Simulation summary

NbMo5IrPt [Pmm2]; TPSS (remark: doubtful: it includes the strain energy of another functional's geometry); formation energy: -0.12 eV/atom
ordered Al0.75Ga0.25N [Pm]; PET-MAD-S 1.6 (machine-learned potential); formation energy: -1.41 eV/atom
KLuSTe [R3m]; PET-OMat-S (machine-learned potential); formation energy: -1.58 eV/atom
S4SbV [P-6m2], ferromagnetic; DFT (LDA) (remark: doubtful: it includes the strain energy of another functional's geometry); formation energy: -0.43 eV/atom
Fe2S4Zn [Fd-3m]; revPBE (remark: doubtful: it includes the strain energy of another functional's geometry); formation energy: -0.33 eV/atom
ordered In0.75Al0.25Sb [R3m]; DFT-PBE; formation energy: -0.12 eV/atom
Cu4O4V [P-1]; PBE+U; formation energy: -1.17 eV/atom
AgHgS [Cmcm]; DFT-PBEsol; formation energy: 0.04 eV/atom
TaW [Cmmm]; PET-OMAD-S (machine-learned potential); formation energy: -0.05 eV/atom
zirconium(IV) silicate (ZrSiO4) [P2]; SevenNet-l3i5+D3(BJ) (machine-learned potential); formation energy: -2.94 eV/atom; vs experimental value: ZrSiO4 (phase not stated): formation enthalpy -3.517 eV/atom (298 K)
Sn2S3Se, sheet; DFT-PBE; formation energy: -0.38 eV/atom
Sn2V [Fddd]; DFT-PBE; formation energy: -0.05 eV/atom